Calculated properties

When Ga4PAs2Sb in Pm (-2.4% biaxial strain in the (001) plane) is calculated with GGA-PBE (remark: doubtful: the gap is so narrow that the bands may be crossed or inverted), the theoretical E_g^dir is 0.015 eV. When Ruddlesden-Popper Ba2SnO4 in I4/mmm (-1.5% biaxial strain in the (001) plane) is calculated with GGA-PBE, the theoretical E_g^dir is 3.219 eV. We ran DFT-LDA on an isolated sheet of Ge2SSe and found that its theoretical E_g^dir is 0.996 eV. When monoclinic NaLiIr2O4 in P2/m, No. 10 (-1.2% isotropic strain within the (010) plane) is calculated with r²SCAN, the theoretical E_g^dir is 1.902 eV. When hexagonal LiCuS in P63/mmc, No. 194 is calculated with PBE+D3, the theoretical E_g^dir is 0.930 eV. We ran GGA-PBE on NaGeI3 in Pm-3m (remark: doubtful: the gap is so narrow that the bands may be crossed or inverted) and found that its theoretical E_g^dir is 0.137 eV. When trigonal NaLi5P2 in P3m1, No. 156 (+2% (0001) biaxial strain, out-of-plane dimension fixed) is calculated with HSE06@PBE, the theoretical E_g^dir is 2.437 eV. We ran HSE on an isolated sheet of HfO2 (hafnium oxide) and found that its theoretical E_g^dir is 6.881 eV.